Computed values

r2SCAN gives HfFe<sub>4</sub>Sb (space group F-43m) an unscreened plasma frequency of 1.52 eV, a Fermi velocity v<sub>F</sub> (rms) of 2.54 ×10⁵ m/s, a ρ·λ of 63.8 ×10⁻¹⁶ Ω m² and a charge-current spin polarization P<sub>j</sub> of -5 %.